First-principles data

HSE06-D3(BJ)//r2SCAN+rVV10 gives the reaction O-H* + Hf(NMe2)4 → O-Hf(NMe2)3* + HNMe2 (Hf(NMe2)4 = tetrakis(dimethylamido)hafnium) at a full inhibitor layer of bis(dimethylamino)dimethylsilane (bound by SiMe2(NMe2)2 + H* → SiC4H12N* + C2H7N; 2.0 per nm²) on amorphous TiO2 surface bearing 4.1 OH groups per nm² (1.46 nm² cell) (remark: not checked against measurements; from a constrained structure, not a true saddle; one patch of a glass that a learned potential made; the true top may be higher) an ETS relative to the separated reactants of -0.27 eV, an activation energy Ea referenced to the adsorbed state of 0.74 eV and a ΔETS, inhibited minus uninhibited surface, each at its best site of 2.06 eV.